{"formula": "TiBr4 adsorbed on Al-terminated Al3Ti(110) precovered with 7.1 Br per nm²", "case": "surface cell area 1.4 nm²", "xc": "optB88-vdW//rev-vdW-DF2", "remark": "the same calculation in rev-vdW-DF2 missed its lab check on clean surfaces; the surface itself rearranges; the layer has a lower arrangement that the search missed; may include a further rebuilding of the surface", "chemisorption or physisorption energy (negative if bound) [eV]": -0.60}
{"formula": "adsorbed CH3I on Si–Ti-terminated C54-TiSi2(131) (lattice constants ordered a < b < c)", "xc": "rev-vdW-DF2", "remark": "this method missed its lab check", "chemisorption or physisorption energy (negative if bound) [eV]": -1.09, "ΔE_form with CH4, HI and H2 gases as the energy reference [eV]": -0.43}
{"formula": "OH on α-cristobalite SiO2(101) with 4.9 OCH3/nm²", "case": "adsorbed as the whole molecule, 0.61 per square nanometre", "xc": "HSE06-D3//r2SCAN+rVV10", "remark": "not checked against measurements; at best metastable, as a reacted form is lower in r2SCAN+rVV10", "E_slab+ads − E_slab − E_ads,free [eV]": 0.00}
{"formula": "SiHMe3 adsorbed on bare β-Si3N4(0001)", "case": "adsorbed as the whole molecule, 0.67 per square nanometre", "xc": "r2SCAN+rVV10", "remark": "not checked against measurements; the surface is metastable, as it has a lower form; at best metastable, as a reacted form is lower in r2SCAN+rVV10", "E_slab+ads − E_slab − E_ads,free [eV]": -1.49}
{"formula": "Ru(Me-amd)2(CO)2 adsorbed on Ru(10-15) precovered with 23.6 B per nm²", "case": "1.69 nm² cell, Me-amd: N,N'-dimethylacetamidinate", "xc": "r2SCAN+rVV10//rev-vdW-DF2", "remark": "the same calculation in rev-vdW-DF2 missed its lab check on clean surfaces; the search may have missed a lower arrangement of the layer", "chemisorption or physisorption energy (negative if bound) [eV]": -3.63}
{"formula": "Si3H8 adsorbed on Ru/Si-terminated CsCl-type RuSi(110) precovered with 3.1 PF3 per nm²", "case": "0.97 nm² cell", "xc": "RPBE//rev-vdW-DF2", "remark": "the same calculation in rev-vdW-DF2 missed its lab check on clean surfaces; an adsorbate has partly split; it may split as it lands", "chemisorption or physisorption energy (negative if bound) [eV]": -0.30, "change in adsorption energy relative to the clean surface (positive = weaker binding) [eV]": 2.05}
{"formula": "SiH2Cl2 on unpassivated GaSb(110)", "case": "adsorbed as the whole molecule, 0.63 per square nanometre", "xc": "r2SCAN+rVV10", "remark": "this method missed its lab check; at best metastable, as a reacted form is lower in r2SCAN+rVV10", "E_slab+ads − E_slab − E_ads,free [eV]": -0.46}
{"formula": "HCl adsorbed on Si-terminated CoSi2(111) precovered with 9.9 Cl per nm²", "case": "1.12 nm² cell", "xc": "RPBE//rev-vdW-DF2", "remark": "the same calculation in rev-vdW-DF2 missed its lab check on clean surfaces; the surface itself rearranges; the layer rearranges into a lower form than its reference; the layer has a lower arrangement that the search missed; may include a further rebuilding of the surface", "chemisorption or physisorption energy (negative if bound) [eV]": 0.06, "change in adsorption energy relative to the clean surface (positive = weaker binding) [eV]": 0.06}
{"formula": "TaF5 adsorbate on the aluminum-terminated (110) face of Al3Ta already covered by 17.2 additional aluminum atoms per square nanometer", "case": "surface cell area 1.4 nm²", "xc": "rev-vdW-DF2", "remark": "this method missed its lab check on clean surfaces", "chemisorption or physisorption energy (negative if bound) [eV]": -0.87, "change in adsorption energy relative to the clean surface (positive = weaker binding) [eV]": 1.34}
{"formula": "SiH(CH3)3 adsorbed on Ir(111) precovered with 2.5 Me-amd per nm²", "case": "1.61 nm² cell, Me-amd: N,N'-dimethylacetamidinate", "xc": "RPBE//rev-vdW-DF2", "remark": "the same calculation in rev-vdW-DF2 missed its lab check on clean surfaces", "chemisorption or physisorption energy (negative if bound) [eV]": 0.53}
{"formula": "Ru(tmm)(CO)3 adsorbed on Al/Ru-terminated RuAl(110)", "case": "tmm: trimethylenemethane", "xc": "r2SCAN+rVV10//rev-vdW-DF2", "remark": "the same calculation in rev-vdW-DF2 missed its lab check; a pose with a barely broken bond is lower; some starts fell apart, so it may be short-lived; the slab's lower magnetic state isn't used", "chemisorption or physisorption energy (negative if bound) [eV]": -3.51, "formation energy relative to Ru(s), CH4(g), H2O(g) and H2(g) [eV]": 8.03}
{"formula": "EtOH adsorbed on GaN(0001), with three F for every four top Ga atoms", "case": "adsorbed as the whole molecule, 0.95 per square nanometre", "xc": "r2SCAN+rVV10", "remark": "not checked against measurements; the slab has an unscreened polarization field; a bond of the surface opens", "E_slab+ads − E_slab − E_ads,free [eV]": -2.11}
{"formula": "WF6 on clean amorphous HfO2", "case": "adsorbed as the whole molecule, 0.84 per square nanometre", "xc": "ωB97M-V//r2SCAN+rVV10", "remark": "not checked against measurements; one small patch, and a learned potential made the glass; at best metastable, as a reacted form is lower in r2SCAN+rVV10; a bond of the surface opens", "E_slab+ads − E_slab − E_ads,free [eV]": -2.80}
{"formula": "Rh(EtCp)(chd) adsorbed on Rh(100)", "case": "chd: 1,3-cyclohexadiene", "xc": "rev-vdW-DF2", "remark": "this method missed its lab check", "chemisorption or physisorption energy (negative if bound) [eV]": -1.87, "formation energy relative to Rh(s), CH4(g) and H2(g) [eV]": 11.85}
{"formula": "MoO2Cl2 adsorbed on OH-terminated amorphous Ta2O5 (4.7 OH nm⁻²)", "case": "adsorbed as the whole molecule, 0.79 per square nanometre", "xc": "rev-vdW-DF2//r2SCAN+rVV10", "remark": "not checked against measurements; distant slab atoms move, so it may depend on the cell's size; one small patch, and a learned potential made the glass; the surface is metastable, as it has a lower form", "E_slab+ads − E_slab − E_ads,free [eV]": -1.29}
{"formula": "MoCl5 on the unpassivated (111) face of bixbyite-phase In2O3", "case": "adsorbed as the whole molecule, 0.56 per square nanometre", "xc": "rev-vdW-DF2//r2SCAN+rVV10", "remark": "not checked against measurements; partly dissociated, with a bond stretched by over 18%; at best metastable, as a reacted form is lower in r2SCAN+rVV10; a bond of the surface opens", "E_slab+ads − E_slab − E_ads,free [eV]": -2.51}